{"formula": "PbCaGe2O6", "sg": "Fm-3m", "xc": "r2SCAN", "mass per unit volume [g/cm3]": 7.418, "average nearest-neighbor distance [angstrom]": 2.055, "length of lattice vector a [angstrom]": 7.591, "mean Ca-site bond distance (CN = 12) [angstrom]": 2.684}
{"formula": "Hf5C4As", "sg": "Immm", "xc": "r2SCAN", "mass per unit volume [g/cm3]": 12.11, "average nearest-neighbor distance [angstrom]": 2.312, "length of lattice vector a [angstrom]": 3.347, "length of lattice vector b [angstrom]": 4.877, "c [angstrom]": 17.06, "mean As-site bond distance (CN = 6) [angstrom]": 2.554}
{"formula": "CuAg4Mo3", "sg": "P2/m", "xc": "r2SCAN", "mass per unit volume [g/cm3]": 10.18, "average nearest-neighbor distance [angstrom]": 2.610, "length of lattice vector a [angstrom]": 5.256, "length of lattice vector b [angstrom]": 2.645, "c [angstrom]": 9.213, "conventional unit cell angle β [°]": 94.28}
{"formula": "IrTa2", "sg": "I4/mmm", "xc": "r2SCAN", "mass per unit volume [g/cm3]": 18.21, "average nearest-neighbor distance [angstrom]": 2.786, "length of lattice vector a [angstrom]": 2.889, "c [angstrom]": 12.11, "mean Ir-site bond distance (CN = 12) [angstrom]": 2.820}
{"formula": "Ag4Hg", "sg": "Immm", "xc": "r2SCAN", "mass per unit volume [g/cm3]": 11.56, "mean Hg-site bond distance (CN = 12) [angstrom]": 2.979}
{"formula": "VCsN2", "sg": "Fd-3m", "case": "uniaxial [110] strain of +0.5%", "xc": "HSE06", "mass per unit volume [g/cm3]": 4.949, "average nearest-neighbor distance [angstrom]": 2.201, "shortest N–X distance (X in the first shell) [angstrom]": 1.792, "longest center-to-vertex distance in the N coordination polyhedron [angstrom]": 1.795, "mean transverse strain ε_trans [%]": -0.151}
{"formula": "Pt2PdCo3", "sg": "Amm2", "case": "magnetic moments reversed on every other (110) plane", "xc": "PBEsol", "mass per unit volume [g/cm3]": 14.49, "average nearest-neighbor distance [angstrom]": 2.579}
{"formula": "In5BiS2Te7", "sg": "Cm", "xc": "rVV10", "mass per unit volume [g/cm3]": 6.059, "average nearest-neighbor distance [angstrom]": 2.831, "length of lattice vector a [angstrom]": 22.49, "length of lattice vector b [angstrom]": 4.251, "c [angstrom]": 10.30, "conventional unit cell angle β [°]": 104.3}